Simulation summary

## Ge2ReO6 (P-31m)
r²SCANh results
highest magnetic moment on any atom: 1.53 μB
volume magnetization μ$_{0M}$: 0.00 T
ferromagnetic stabilization energy relative to the lowest competing magnetic order: -24 meV per magnetic atom

## NbSnO$_3$ (Ima2)
r²SCAN+rVV10 results
highest magnetic moment on any atom: 0.12 μB
volume magnetization μ$_{0M}$: 0.04 T
abs((N_↑ − N_↓)/(N_↑ + N_↓)) at E$_F$: 65 %

## TaMnLiS$_3$ (P3m1)
DFT-r2SCAN results
highest magnetic moment on any atom: 3.91 μB
volume magnetization μ$_{0M}$: 0.00 T
ferromagnetic stabilization energy relative to the lowest competing magnetic order: -246 meV per magnetic atom

## Ba3SrSc2Os2O12 (Pn-3m)
DFT-r2SCAN results
highest magnetic moment on any atom: 1.30 μB
volume magnetization μ$_{0M}$: 0.00 T
ferromagnetic stabilization energy relative to the lowest competing magnetic order: -92 meV per magnetic atom

## Al$_3$V$_{11}$Ti$_2$ (Pm$\bar{3}$m)
DFT-r2SCAN results
highest magnetic moment on any atom: 1.92 μB
volume magnetization μ$_{0M}$: 0.00 T
ferromagnetic stabilization energy relative to the lowest competing magnetic order: -317 meV per magnetic atom

## CrFe$_3$Ni$_2$Li$_4$O$_{10}$ (P$\bar{1}$)
r²SCAN+U results
remark: the magnetic order is undecided
highest magnetic moment on any atom: 3.99 μB
volume magnetization μ$_{0M}$: 1.43 T
ferromagnetic stabilization energy relative to the lowest competing magnetic order: 0.0 meV per magnetic atom

## Cu2O3 (R-3c)
DFT-r2SCAN results
highest magnetic moment on any atom: 0.83 μB
volume magnetization μ$_{0M}$: 0.00 T
ferromagnetic stabilization energy relative to the lowest competing magnetic order: -135.5 meV per magnetic atom

## NiSnO$_3$ (nickel stannate) (R$\bar{3}$)
r²SCANh results
highest magnetic moment on any atom: 1.71 μB
volume magnetization μ$_{0M}$: 0.00 T
ferromagnetic stabilization energy relative to the lowest competing magnetic order: -2 meV per magnetic atom

## CuSiO$_3$ (copper metasilicate) (P2$_1$/m)
r²SCAN+U results
highest magnetic moment on any atom: 0.72 μB
volume magnetization μ$_{0M}$: 0.00 T
ferromagnetic stabilization energy relative to the lowest competing magnetic order: -2.8 meV per magnetic atom

## V$_3$Na$_5$F$_{14}$ (P4/mnc)
r²SCAN+U results
remark: the magnetic order is undecided
highest magnetic moment on any atom: 1.52 μB
volume magnetization μ$_{0M}$: 0.00 T
ferromagnetic stabilization energy relative to the lowest competing magnetic order: -2 meV per magnetic atom
experiment: V3Na5F14 (chiolite type): saturation moment per atom = 0.0882 μB

## RuPb$_2$O$_4$ (P4$_2$/mbc)
DFT-r2SCAN results
highest magnetic moment on any atom: 1.10 μB
volume magnetization μ$_{0M}$: 0.00 T
ferromagnetic stabilization energy relative to the lowest competing magnetic order: -45 meV per magnetic atom

## Mn2O3(OH) (Pm)
r²SCAN+U results
highest magnetic moment on any atom: 3.26 μB
volume magnetization μ$_{0M}$: 0.00 T
ferromagnetic stabilization energy relative to the lowest competing magnetic order: -19 meV per magnetic atom

## AlPtIrMn$_2$Si (P2$_1$/m)
DFT-r2SCAN results
highest magnetic moment on any atom: 3.89 μB
volume magnetization μ$_{0M}$: 1.05 T
abs((N_↑ − N_↓)/(N_↑ + N_↓)) at E$_F$: 13 %
ferromagnetic stabilization energy relative to the lowest competing magnetic order: 25 meV per magnetic atom

## inverse spinel Ga$_2$FeO$_4$ (Imma)
r²SCAN+U results
highest magnetic moment on any atom: 3.44 μB
volume magnetization μ$_{0M}$: 0.00 T
ferromagnetic stabilization energy relative to the lowest competing magnetic order: -22.4 meV per magnetic atom

## Li11MgFe12Se12S12 (C2)
r²SCAN+rVV10 results
highest magnetic moment on any atom: 3.44 μB
volume magnetization μ$_{0M}$: 0.01 T
abs((N_↑ − N_↓)/(N_↑ + N_↓)) at E$_F$: 37 %
ferromagnetic stabilization energy relative to the lowest competing magnetic order: -414 meV per magnetic atom

## monoclinic GdZrO4 (#12)
DFT-r2SCAN results
highest magnetic moment on any atom: 6.82 μB
volume magnetization μ$_{0M}$: 0.00 T
ferromagnetic stabilization energy relative to the lowest competing magnetic order: -2 meV per magnetic atom